First-principles data

rhombohedral PrNiO₃ by HSE12s → magnetic moment 0.6 μB/atom
TaNbWCu₃ in Pm by HSE12 → density of states N(E) averaged over approximately EF ± 0.2 eV 0.543 states/eV per atom
Hf₂SnSSe₅ in P3m1, +1.6% axial strain in the [11-20] direction by PET-OMAD-S+D3(BJ) (machine-learned potential) (remark: without LO-TO splitting) → highest Γ-point phonon frequency 291 cm⁻¹
ScPdAs in F-43m, on the lattice of ScPdSb by HSE06 → calculated bandgap energy 0.2 eV
Zn₂SSe in I-42d by PBEsol (remark: without LO-TO splitting) → highest Γ-point phonon frequency 314 cm⁻¹
CdS in R3m by PBEsol (remark: doubtful) → one-third of the trace of the high-frequency dielectric tensor 6.296, orientationally averaged refractive index in the long-wavelength limit 2.509; vs experiment: CdS (P63mc): electronic permittivity = 5.3; CdS (greenockite, P63mc): refractive index = 2.506 (at 589 nm, anisotropic crystal)
Pt2CoAl3 in P4/mmm by PET-OMAD-S (machine-learned potential) → atomic volume 13 A^3/atom
Li₂CrOCl₅ in Cm by PET-OMat-S (machine-learned potential) → atomic volume 23 A^3/atom